Calculated properties

formula & space group & system & theory & remark & result \\
\hline
ordered In0.8Ga0.2N & Imm2 & neutral interstitial hydrogen atom (H_i), supercell of 30 atoms & r²SCAN & - & largest shift of a host atom 0.569 Å \\
Rb2HOBr & P21/m & (010) surface, 4.4 Å film & r²SCAN+rVV10 & - & computed band gap 3.74 eV \\
beta-SrHN & - & (001) surface, film thickness 11.1 Å & HSE06 & - & electron affinity 0.95 eV \\
barium titanium lead oxide (Ba3Ti2PbO9) & Amm2 & neutral interstitial lead (Pb_i), supercell of 30 atoms & HSE06 & - & computed widest gap near the Fermi level 0.327 eV; computed gap between filled and empty levels 0.000 eV \\
Sc6MnGa5 intermetallic & Immm & lutetium dopant on a scandium site (Lu_Sc) (next to 6 Ga, 2 Mn and 6 Sc), 1 in every 12 substituted & r²SCAN+SOC & - & density of states within about 0.4 eV of the Fermi level 0.369 states/eV per atom \\
Ge23Se & P1 & close pair & PBEsol & doubtful: the cells may differ in a second way, such as a distortion that only some of them made, so their differences needn't come from the stated change & interaction energy of the pair (negative for attraction) -0.560 eV \\
Cs2ZnCl3F2 & Amm2 & - & LDA & doubtful: it relaxed to a cell whose proportions differ from the given one's by over 8% & formation energy -2.12 eV/atom \\
chromium gallium selenide (CrGaSe3) & Cmc2_1 & sheet, 1L nanosheet & HSE06 & doubtful: the run may have ended in a false, metastable or unconverged electronic or spin state & electron affinity 4.86 eV \\
Rb2SnTe5 & Fmmm & Sb substituting for Te (6-fold site), 1 in 20 & HSE06 & - & computed widest gap near the Fermi level 0.769 eV; computed gap between filled and empty levels 0.769 eV; net spin moment of the cell 1 μB; largest spin moment on one atom 0.349 μB \\
A15 Mo3Al & Pm-3n & - & MS2 & - & density of states within about 0.4 eV of the Fermi level 0.441 states/eV per atom \\
zirconium titanium oxide (Zr6Ti12O) & R-3m & - & MACE-MPA-0 (machine-learned potential) & - & volume 18.5 Å³/atom \\
TaNi2Al3 intermetallic & P4/mmm & - & PBEsol+DMFT & - & computed band gap 0.00 eV \\